Task: estimate the r²SCAN result for LaAgSn (P-6m2).
Answer: wavelength (dip in reflectance) 460 nm and reflectance (dip in reflectance) 41 %

Q: What does r²SCAN give for La4Pd12Al (Im-3m)?
A: The wavelength (dip in reflectance) is 660 nm and the reflectance (dip in reflectance) is 44 %.

Q: What does r²SCAN give for Hf4BiSbAs2 (P-6m2)?
A: The wavelength (dip in reflectance) is 540 nm and the reflectance (dip in reflectance) is 43 %.

Q: What does r²SCAN give for Zr3Nb2Ir3 (P63/mcm)?
A: The wavelength (dip in reflectance) is 390 nm and the reflectance (dip in reflectance) is 50 %.